Computed values

1. BiSbSeS2, 2D sheet: HSE06 hybrid DFT (remark: doubtful: it includes the strain energy of another functional's geometry) mixing energy relative to isostructural BiSbS3 and BiSbSe3 sheets 5.144 meV/atom